Simulation summary

## NbW (space group Cmmm, No. 65), (010) surface, 11.2 Å thick film
LDA results
average nearest-neighbour interatomic distance: 2.720 Å
slab thickness between the outermost nuclei: 9.044 Å
shortest interatomic distance: 2.655 Å

## MoAg (space group P21/m, No. 11)
PBEsol results
cell parameter a: 2.692 Å
length of lattice vector b: 4.101 Å
unit-cell parameter c: 5.812 Å
crystallographic density Dx: 10.58 g/cc
average nearest-neighbour interatomic distance: 2.629 Å
conventional-cell β: 94.54 deg

## wurtzite beryllium oxide (space group P63mc, No. 186), (11-20) surface, 10.8 Å thick film
PBE results
remark: doubtful: it includes the strain energy of another functional's geometry
surface energy σ: 1.8 J/m²

## Cd3HgS4 (space group P-43m)
PET-OMAD-S (machine-learned potential) results
bulk modulus: 60 GPa

## ordered Hf0.25Ti0.25Zr0.5O2 (space group C222, No. 21), neutral Zr vacancy defect, 36 atoms per supercell
PBEsol results
total spin magnetic moment of the cell: 4 μB
highest spin moment of any atom: 0.727 μB

## MgZn2O3 (space group P3m1), neutral O vacancy (site 5 of 6), 36-atom cell, from the pure elements
PBEsol results
remark: doubtful: it includes the strain energy of another functional's geometry
energy of formation: 5.5 eV

## PtNiSi2 (space group Pmn21), (100) surface, 3.5 Å film
LDA results
work function Φ: 5.1 eV

## NaSnN (space group P63mc), In substituting for Sn, 1 in 8
PBEsol results
substitution energy: 1.0 eV

## CsYO2 (space group P63/mmc), neutral O vacancy, 32-atom cell
PBEsol results
average outward movement of the atoms coordinating the defect site: 0.077 Å
largest atomic shift in the host crystal: 0.079 Å

## ferric oxide (space group R-3c, No. 167), (0001) surface, 6.6 Å thick film
PBEsol results
electronic density of states near the Fermi level (within about 0.2 eV): 0.788 states/eV per atom
spin polarization near EF: -92.67 %
highest spin moment of any atom: 3.445 μB

## LiHg3 (space group P63/mmc, No. 194)
PBEsol results
remark: doubtful
electronic density of states near the Fermi level (within about 0.4 eV): 0.260 states/eV per atom

## beta-diniobium carbide (space group P-31m, No. 162)
PBEsol results
electronic density of states near the Fermi level (within about 0.4 eV): 0.473 states/eV per atom

## LiBi (space group P4/mmm, No. 123), (110) surface, 14.2 Å thick film
optB86b-vdW results
remark: doubtful: it includes the strain energy of another functional's geometry
surface energy σ: 0.5 J/m²

## ordered Zr0.5Ti0.5Si, (100) slab, thickness ≈ 7 Å, indices referred to the ordered cell, W substituted for the outermost Ti
PBEsol results
average nearest-neighbour interatomic distance: 2.487 Å
vertical distance between the top and bottom atoms: 5.798 Å
nearest-neighbour separation between a substitutional atom and the host film: 2.419 Å

## Ru3AlSi2 (space group P-3m1, No. 164)
PBEsol results
remark: doubtful
electronic density of states near the Fermi level (within about 0.4 eV): 0.280 states/eV per atom
Drude ħω_p (rms average over x, y and z): 5.870 eV
intraband plasma frequency ωp (E ∥ ab): 5.883 eV
Drude ħω_p (c-axis component): 5.843 eV

## ilmenite cadmium metastannate (space group R-3, No. 148), (11-20) surface, 5.5 Å thick film
PBEsol results
average nearest-neighbour interatomic distance: 2.052 Å
slab thickness between the outermost nuclei: 4.620 Å
shortest interatomic distance: 1.994 Å

## ZrIn2N3 (space group Immm)
PBE results
remark: doubtful: the cell and its end members may not have kept one structure
mixing energy relative to ZrN and InN in the Fm-3m structure: 180.5 meV atom⁻¹

## chalcopyrite copper indium telluride
PBE+D3(BJ) results
bulk modulus: 50 GPa
measured: bulk modulus = 36 GPa (chalcopyrite)

## stannous fluoride (space group Fm-3m, No. 225)
PBEsol results
cell parameter a: 5.796 Å
crystallographic density Dx: 5.345 g/cc
average nearest-neighbour interatomic distance: 2.510 Å
shortest interatomic distance: 2.510 Å
measured: SnF2 (C2/c): density = 4.85 g/cm³ (293 K)

## Na2Te (space group Fm-3m), neutral Na interstitial, 24-atom cell, Te-rich
PBE results
remark: doubtful: it includes the strain energy of another functional's geometry
energy of formation: 2.5 eV

## ordered In0.5Ga0.5Se (space group P-3m1, No. 164)
PET-OMat-S+D3(BJ) (machine-learned potential) results
c44: 8.62 GPa
ν_VRH: 0.277

## germanium arsenide, 2D form
HSE06@PBE results
E_vac − E_VBM: 5.6 eV

## ordered Sn0.5Ge0.5S0.5Se0.5 (space group Pm, No. 6), 2D form, layer number N = 1
LDA results
remark: doubtful
E_vac − E_VBM: 4.7 eV

## Pt3S2Se4 (space group C2/m, No. 12), (010) surface, 3.7 Å thick film
PBE results
remark: doubtful: it includes the strain energy of another functional's geometry
surface energy σ: 0.6 J/m²